Calculated properties

Within optB88-vdW//rev-vdW-DF2, the decomposition of SiCl2F* into SiCl2* and F* over the Mo/Si-terminated (110) facet of MoSi2 in its tetragonal phase (remark: not checked against measurements) is found to have a ΔEr (each adsorbed species calculated separately) of 0.55 eV.

Within rev-vdW-DF2, the reaction AlH(CH3)2Cl* → AlH(CH3)2* + Cl* on Al/Cu-terminated θ-CuAl2(101) (remark: this method puts whole depositions too far uphill; a bond is so stretched that an adsorbate may be little more than its pieces) is found to have a ΔEr (each adsorbed species calculated separately) of 0.04 eV.

Within RPBE//rev-vdW-DF2, the reaction Ru(acac)2* + H* → Ru(acac)* + Hacac* on Al/Ru-terminated RuAl(110) (Hacac: acetylacetone (enol), acac: acetylacetonate) (remark: this method puts whole depositions too far uphill) is found to have a ΔEr (each adsorbed species calculated separately) of 0.47 eV.

Within r²SCAN+rVV10, the reaction SiH2Cl* → SiHCl* + H* (decomposition of an adsorbed fragment; the group's H moves to a surface Ge atom that is bonded to its site, and its Si atom bonds to a surface Ge atom that is bonded to its site) at neighbouring atoms of two dimers in one row (Ge-SiH2Cl and Ge-Cl) on otherwise bare Ge(001)-(2×1) (cell cross-section 2.56 nm² parallel to the surface) (remark: not checked against measurements; a state with two lone dangling bonds may have a lower, spin-polarized form; the reference surface relaxed to a lower form) is found to have a reaction energy of 0.23 eV.

Rh(cyclo-CCH2CH2CHCHCH2CH2CH)* → Rh* + cyclo-CCH2CH2CHCHCH2CH2CH* on Rh(100) was studied in optB88-vdW//rev-vdW-DF2 (remark: this method puts whole depositions too far uphill), where its ΔEr (each adsorbed species calculated separately) equals 0.19 eV.

the reaction AlH(iPr-amd)* → Al(iPr-amd)* + H* on Al-terminated Ni2Al3(10-11) (iPr-amd: N,N'-diisopropylacetamidinate) was studied in rev-vdW-DF2 (remark: this method puts whole depositions too far uphill), where its ΔEr (each adsorbed species calculated separately) equals 0.33 eV.

Within r²SCAN+rVV10//rev-vdW-DF2, the reaction HI* → H* + I* on Si-terminated Mo5Si3(110) (remark: not checked against measurements) is found to have a ΔEr (each adsorbed species calculated separately) of -2.09 eV.

Within optB88-vdW//rev-vdW-DF2, Mo(NH2)(PF3)4* → Mo(PF3)4* + NH2* on the Mo/N-terminated β-Mo2N(001) surface (remark: this method puts whole depositions too far uphill) is found to have a ΔEr (each adsorbed species calculated separately) of -0.10 eV.

Within rev-vdW-DF2, CCCH(O)O* dissociation into HCOO* and C2* on Ir(100) (remark: not checked against measurements) is found to have a ΔEr (each adsorbed species calculated separately) of -0.76 eV.

Within RPBE//r²SCAN+rVV10, the reaction Al(CH3)2* → AlCH3* + CH3* (decomposition of an adsorbed fragment; the group's CH3 moves to a surface Si atom that is three or more bonds from its site, and its Al atom bonds to a surface Si atom that is two bonds from its site) at the two atoms of one dimer (Si-Al(CH3)2 and Si-CH3) on otherwise clean Si0.5Ge0.5(001)-(2×1) coherently strained to Si (−2.0% strain) (cell cross-section 2.36 nm² parallel to the surface) (remark: not checked against measurements; a state with two lone dangling bonds may have a lower, spin-polarized form; one random arrangement of the alloy; the initial surface has a lower form; the surface rearranged as it relaxed) is found to have a reaction energy of -0.63 eV.

Si2H6* dissociation to SiH3SiH2* + H* on Cl/Mo(321) with 7.2 Cl atoms/nm² (1.11 nm² of surface per periodic cell) was studied in rev-vdW-DF2 (remark: not checked against measurements; the layer rearranges into a higher form than its reference, and a lower one may exist; an adsorbed state may be short-lived; it may split as it lands; an adsorbate has partly split), where its ΔEr (each adsorbed species calculated separately) equals -1.46 eV.

The reaction Zr-O-H* + SiH3(NiPr2) → Zr-O-SiH3* + HNiPr2 (next cycle's ligand exchange; following O-H* + ZrCl4 → O-ZrCl3* + HCl and then O-ZrCl3* + H2O → O-ZrCl2(OH)* + HCl and then O-ZrCl2(OH)* + H2O → O-ZrCl(OH)2* + HCl and then O-ZrCl(OH)2* + H2O → O-Zr(OH)3* + HCl; the grafted Zr is bonded to one O and one OH of the surface) on α-cristobalite SiO2(101) with 4.9 single silanols per nm² (1.63 nm² cell) was studied in rev-vdW-DF2//r²SCAN+rVV10 (remark: not checked against measurements; the by-product is still bonded), where its pre-desorption reaction energy E_rxn (vs. separated reactants) equals -1.33 eV and its energy required to desorb the gaseous product equals 0.59 eV.

The etch step *GaCl2 + *N + HF(g) + HF(g) → *GaCl2-F + *N-H + HF(g), where F is shared with Ga and Ga (HF splitting its H-F bond over GaCl2 and N, with a second HF as the proton's relay) on GaN(0001), with three Cl for every four top Ga atoms (1.05 nm² cell) was studied in r²SCAN+rVV10 (remark: not checked against measurements; other bonds change too; the polar slab has an unscreened field; the product isn't quite the equation's), where its reaction energy ΔE = E(separated products) − E(separated reactants) equals 0.50 eV and its energy of the adsorbed product state with respect to the separated reactants equals 0.29 eV.

the surface reaction SiHF3* → SiF3* + H* over ZrSi2(021), Si-terminated, axes c < a < b was studied in rev-vdW-DF2 (remark: not checked against measurements), where its ΔEr (each adsorbed species calculated separately) equals -1.15 eV.

Within PBE0-D3(BJ) on r²SCAN+rVV10 geometries, the reaction Si-CH3 + CH3OH → Si-OCH3 + CH4 of one molecule with one Si-CH3 bond in porous low-k organosilicate glass (SiCOH) with two methyl groups per three Si atoms (simulated as Si27C18O45H54) (attack on Si bonded to 3 O and 1 C, cleaving one typical 1.84 Å bond to C that carries 3 H and 1 Si, at 109°, 111° and 112° to that bond) (remark: the same calculation in r2SCAN+rVV10 missed its lab check on reaction energies; the glass is a bond-switching model) is found to have a reaction energy ΔE (from the isolated molecule and bare glass, byproduct released as gas, negative if favorable) of -1.15 eV.

the reaction AlH(CH3)2* → Al(CH3)2* + H* on Al/Ni-terminated NiAl(110) precovered with 3.2 CH2CHCH2 per nm² (0.94 nm² cell) was studied in rev-vdW-DF2 (remark: this method puts whole depositions too far uphill; the layer rearranges into a lower form than its reference), where its ΔEr (each adsorbed species calculated separately) equals -0.04 eV.